According to SevenNet-l3i5 (machine-learned potential), Ru4BeSn7 [Imma] (well-separated dopants) has a pair interaction energy E_int (negative values indicate attraction) of 0.600 eV.
According to HSE06, Ti4Al7Ge [P-1] (two solute atoms near each other) (remark: doubtful: it includes the strain energy of another functional's geometry) has a pair interaction energy E_int (negative values indicate attraction) of 0.217 eV.
According to PBEsol, In7PdSb8 [Cm] (two solute atoms near each other) (remark: doubtful) has a pair interaction energy E_int (negative values indicate attraction) of 0.004 eV.
According to r2SCAN+SOC, In7Al28As12S2Sb21 [P1] (mid pair) (remark: doubtful: it includes the strain energy of another functional's geometry) has a pair interaction energy E_int (negative values indicate attraction) of 0.079 eV.
According to OFR2, Ta12MoW5 [P-1] (well-separated dopants) (remark: doubtful: it includes the strain energy of another functional's geometry) has a pair interaction energy E_int (negative values indicate attraction) of -0.004 eV.
At the r2SCAN level, Hg13Bi2Se9Te6 [Cm] (mid pair) (remark: doubtful) shows a pair interaction energy E_int (negative values indicate attraction) of 0.198 eV.
According to vdW-DF3-opt2, Pd6Se7Cl [Pm] (two solute atoms near each other) (remark: doubtful: it includes the strain energy of another functional's geometry) has a pair interaction energy E_int (negative values indicate attraction) of 0.049 eV.
At the PET-OMat-S (machine-learned potential) level, Y2Nb16C9 [C2/m] (two solute atoms near each other) shows a pair interaction energy E_int (negative values indicate attraction) of -0.075 eV.
At the rVV10 level, Zr6N7Br [P1] (two solute atoms near each other) (remark: doubtful: it includes the strain energy of another functional's geometry) shows a pair interaction energy E_int (negative values indicate attraction) of -7.225 eV.
At the PET-OMAD-S (machine-learned potential) level, Ca2Rh2In7Sn [P1] (two solute atoms near each other) shows a pair interaction energy E_int (negative values indicate attraction) of 0.118 eV.
According to r2SCAN, CdPd8Te6 [Cm] (two solute atoms near each other) (remark: doubtful: the reference from which the result counts may be unsound) has a pair interaction energy E_int (negative values indicate attraction) of 0.183 eV.
According to r2SCAN, Cu10In5B5As2S18 [P1] (mid pair) has a pair interaction energy E_int (negative values indicate attraction) of -0.246 eV.
At the MS0 level, Ge3Bi12Si2Te19 [P31m] (far pair) (remark: doubtful: it includes the strain energy of another functional's geometry) shows a pair interaction energy E_int (negative values indicate attraction) of -0.501 eV.
According to HSE06, Zn4NiP7 [P1] (two solute atoms near each other) (remark: doubtful: it includes the strain energy of another functional's geometry) has a pair interaction energy E_int (negative values indicate attraction) of -1.824 eV.
According to CHGNet 0.3.0 (machine-learned potential), Ag3CdBi8S15 [P1] (two solute atoms near each other) has a pair interaction energy E_int (negative values indicate attraction) of -0.054 eV.
According to r2SCAN, BaAl4SeS6 [Pm] (two solute atoms near each other) has a pair interaction energy E_int (negative values indicate attraction) of 0.000 eV.
According to HSE03, Zr6Si2O15F [P1] (mid pair) (remark: doubtful: it includes the strain energy of another functional's geometry) has a pair interaction energy E_int (negative values indicate attraction) of -0.170 eV.
At the PBEsol level, In7SnAs5Sb [P1] (well-separated dopants) shows a pair interaction energy E_int (negative values indicate attraction) of -0.037 eV.
According to WC, Cu6As2PS7 [P1] (two solute atoms near each other) (remark: doubtful: it includes the strain energy of another functional's geometry) has a pair interaction energy E_int (negative values indicate attraction) of -0.046 eV.
According to rev-vdW-DF2, Sr4Pt2Cu6PbAs7 [Cm] (well-separated dopants) (remark: doubtful: it includes the strain energy of another functional's geometry) has a pair interaction energy E_int (negative values indicate attraction) of -0.228 eV.
According to SevenNet-0 (machine-learned potential), Ta8VN9 [R3m] (well-separated dopants) (remark: doubtful: the cell, or its vacuum, may be too small for this result) has a pair interaction energy E_int (negative values indicate attraction) of 0.065 eV.
At the r2SCAN level, InAlGa6Sb8 [Pm] (two solute atoms near each other) shows a pair interaction energy E_int (negative values indicate attraction) of 0.002 eV.
At the PET-MAD-S 1.6 (machine-learned potential) level, Ti2TaNbAl10Hg2 [Pmm2] (two solute atoms near each other) shows a pair interaction energy E_int (negative values indicate attraction) of -0.747 eV.
At the LDA+U level, V4O9N [P1] (mid pair) (remark: doubtful: it includes the strain energy of another functional's geometry) shows a pair interaction energy E_int (negative values indicate attraction) of -4.387 eV.
According to r2SCAN+rVV10, Sc4Cu4PO7 [P-3m1] (well-separated dopants) (remark: doubtful: it includes the strain energy of another functional's geometry) has a pair interaction energy E_int (negative values indicate attraction) of 0.264 eV.
At the r2SCAN+SOC level, Nb24Te7Br [Cmmm] (well-separated dopants) (remark: doubtful: it includes the strain energy of another functional's geometry) shows a pair interaction energy E_int (negative values indicate attraction) of 0.073 eV.
At the PBEsol level, Al5B20C2N23 [P1] (close pair) (remark: doubtful: the cell isn't fully relaxed) shows a pair interaction energy E_int (negative values indicate attraction) of -2.309 eV.
At the PBEsol level, TaPd11Sn4 [Amm2] (close pair) shows a pair interaction energy E_int (negative values indicate attraction) of -0.194 eV.
According to BEEF-vdW, Sc7TaAg4Zn4 [C2/m] (well-separated dopants) (remark: doubtful: it includes the strain energy of another functional's geometry) has a pair interaction energy E_int (negative values indicate attraction) of -0.021 eV.
According to r2SCAN+D3(BJ), CdIn7Se8 [Cm] (well-separated dopants) has a pair interaction energy E_int (negative values indicate attraction) of 0.000 eV.
According to r2SCAN+D3(BJ), Al2In13Ga9Se24 [P31m] (mid pair) has a pair interaction energy E_int (negative values indicate attraction) of 0.157 eV.
At the PBEsol level, Sc13Ag13S2O24 [R-3] (middle pair) shows a pair interaction energy E_int (negative values indicate attraction) of 1.573 eV.